First-principles data

Formula, Space group, Case, Functional, Mean δ_iso(¹⁷O) [ppm]
GaV3O9, C2/c, element: O, "an NMR calculation (GIPAW in r2SCAN-L, calibrated on measured shifts)", 651